Calculated properties

compound; symmetry; case; theory; remark; result
tetragonal manganese cadmium silicide (Mn₂CdSi); P4/mmm, No. 123; -; DFT (PBEsol); -; "near-Fermi-level density of states (DOS, window half-width ≈ 0.4 eV) 0.637 states/eV per atom; spin polarization ratio near the Fermi energy -40.73 %; largest single-site spin moment (m_max) 2.246 μB"
CuPt-type GaAs₀.₅Sb₀.₅; -; -; PBE+D3(BJ); -; near-Fermi-level density of states (DOS, window half-width ≈ 0.4 eV) 0.045 states/eV per atom
hexagonal niobium tungsten telluride (NbWTe₄); P6̄m2, No. 187; neutral niobium self-interstitial (Nbᵢ), 24-site supercell; DFT-LDA; -; near-Fermi-level density of states (DOS, window half-width ≈ 0.4 eV) 0.465 states/eV per atom
MoGeSi; P21/m; -; DFT (PBEsol); -; near-Fermi-level density of states (DOS, window half-width ≈ 0.4 eV) 0.132 states/eV per atom
rhombohedral ordered ScAl₀.₅Ga₁.₅; R3̄m, No. 166; -; DFT (PBE); -; near-Fermi-level density of states (DOS, window half-width ≈ 0.4 eV) 0.483 states/eV per atom
TiIrO4; P-421m; -; MS2; -; near-Fermi-level density of states (DOS, window half-width ≈ 0.4 eV) 0.345 states/eV per atom
monoclinic hafnium titanium niobium silicide (HfTi₂NbSi₈); Pm, No. 6; neutral titanium vacancy (V_Ti) (site 1 of 2), 24-site supercell; r2SCAN meta-GGA; -; near-Fermi-level density of states (DOS, window half-width ≈ 0.4 eV) 0.231 states/eV per atom
B2 LuIr; Pm3̄m, No. 221; neutral iridium vacancy (V_Ir), 32-site supercell; DFT (PBEsol); doubtful: the average over energy may be far from the value at the Fermi level itself, and can even change the other way; near-Fermi-level density of states (DOS, window half-width ≈ 0.4 eV) 0.426 states/eV per atom
hexagonal TaMn₂ intermetallic; P6₃/mmc, No. 194; -; r2SCAN meta-GGA; -; near-Fermi-level density of states (DOS, window half-width ≈ 0.4 eV) 1.346 states/eV per atom
monoclinic copper bromide (CuBr₂); C2/m, No. 12; aluminum replacing copper (Al_Cu), 16.7% Al-doped, under -0.8% (001) epitaxial strain; PBE+D3; doubtful: the average over energy may be far from the value at the Fermi level itself, and can even change the other way; near-Fermi-level density of states (DOS, window half-width ≈ 0.4 eV) 0.625 states/eV per atom
tetragonal zirconium titanium nitride (ZrTi₂N₃); I4/mmm, No. 139; -; DFT (PBE); -; near-Fermi-level density of states (DOS, window half-width ≈ 0.4 eV) 0.400 states/eV per atom
orthorhombic ordered Ta₀.₅Nb₀.₅As₀.₅P₀.₅; Imm2, No. 44; silicon replacing arsenic (Si_As), 1/9 substitution; DFT (PBE); -; near-Fermi-level density of states (DOS, window half-width ≈ 0.4 eV) 0.264 states/eV per atom
tetragonal magnesium yttrium germanide (MgY₂Ge₂); P4/mbm, No. 127; -; DFT (PBE); -; near-Fermi-level density of states (DOS, window half-width ≈ 0.4 eV) 0.320 states/eV per atom
trigonal ordered Ge₀.₇₅Sn₀.₂₅; P3m1, No. 156; -; DFT (PBE); -; near-Fermi-level density of states (DOS, window half-width ≈ 0.4 eV) 0.117 states/eV per atom
cubic CoAl intermetallic; P2₁3, No. 198; neutral cobalt antisite on the aluminum site (Co_Al), 32-site supercell; DFT (PBE); doubtful: the average over energy may be far from the value at the Fermi level itself, and can even change the other way; near-Fermi-level density of states (DOS, window half-width ≈ 0.4 eV) 0.870 states/eV per atom
monoclinic Al₄N₂SbP; Pm, No. 6; -; DFT (PBE); -; near-Fermi-level density of states (DOS, window half-width ≈ 0.4 eV) 0.128 states/eV per atom
δ-AuSn; P6₃/mmc, No. 194; -; DFT-LDA; -; near-Fermi-level density of states (DOS, window half-width ≈ 0.4 eV) 0.338 states/eV per atom
Nb4W4Al23Zn; I4/mmm; -; r2SCAN meta-GGA; -; near-Fermi-level density of states (DOS, window half-width ≈ 0.4 eV) 0.312 states/eV per atom
hexagonal lutetium osmium boride (LuOs₃B₂); P6/mmm, No. 191; platinum replacing osmium (Pt_Os), 1/18 substitution; DFT (PBE); -; near-Fermi-level density of states (DOS, window half-width ≈ 0.4 eV) 0.540 states/eV per atom
monoclinic ruthenium cobalt nickel silicide (Ru₂CoNiSi₈); C2/m, No. 12; -; DFT (PBE); -; near-Fermi-level density of states (DOS, window half-width ≈ 0.4 eV) 0.235 states/eV per atom
rhombohedral Zr₃Si₃N₈; R3̄m, No. 166; -; AM05; -; near-Fermi-level density of states (DOS, window half-width ≈ 0.4 eV) 0.086 states/eV per atom
monoclinic copper gallium sulfide (CuGaS₂); Cm, No. 8; -1% biaxial strain in the (101̄0) plane; r2SCAN meta-GGA; -; near-Fermi-level density of states (DOS, window half-width ≈ 0.4 eV) 0.109 states/eV per atom
monoclinic tantalum zirconium selenide (TaZrSe₄); C2/c, No. 15; -; LAK; -; near-Fermi-level density of states (DOS, window half-width ≈ 0.4 eV) 0.377 states/eV per atom
breithauptite (NiSb); P63/mmc; -; RPBE; -; near-Fermi-level density of states (DOS, window half-width ≈ 0.4 eV) 0.582 states/eV per atom
cubic Li₂PdIn intermetallic; F4̄3m, No. 216; neutral lithium antisite on the palladium site (Li_Pd), 32-site supercell; DFT (PBEsol); -; near-Fermi-level density of states (DOS, window half-width ≈ 0.4 eV) 0.372 states/eV per atom
hexagonal Pt₆SiGe₂; P6̄, No. 174; -; r2SCAN meta-GGA; -; near-Fermi-level density of states (DOS, window half-width ≈ 0.4 eV) 0.197 states/eV per atom
A15 V₃Ir; Pm3̄n, No. 223; neutral vanadium antisite on the iridium site, 32-site supercell; r2SCAN meta-GGA; -; near-Fermi-level density of states (DOS, window half-width ≈ 0.4 eV) 0.723 states/eV per atom
TaWN2; Pmm2; O substituting for N (next to 4 Ta and 2 W), 6.25% O; r2SCAN meta-GGA; -; near-Fermi-level density of states (DOS, window half-width ≈ 0.4 eV) 0.368 states/eV per atom
Hf2Ti4C3N3; C2; B substituting for N (site 2 of 3), 1 in 9; r2SCAN+D3(BJ)-ATM; -; near-Fermi-level density of states (DOS, window half-width ≈ 0.4 eV) 0.270 states/eV per atom
cubic In₄P₃N; P4̄3m, No. 215; neutral phosphorus vacancy (V_P), 32-site supercell; DFT (PBE); -; near-Fermi-level density of states (DOS, window half-width ≈ 0.4 eV) 0.142 states/eV per atom
orthorhombic ordered Hf₀.₅Ti₁.₅N; Amm2, No. 38; tin replacing titanium (Sn_Ti) (site 2 of 2), 8.33% Sn doping; DFT (PBEsol); -; near-Fermi-level density of states (DOS, window half-width ≈ 0.4 eV) 0.520 states/eV per atom
rhombohedral tantalum carbide (Ta₈C₅); R3̄m, No. 166; neutral tantalum vacancy (V_Ta) (3-fold site), 26-site supercell; DFT (PBE); -; near-Fermi-level density of states (DOS, window half-width ≈ 0.4 eV) 0.433 states/eV per atom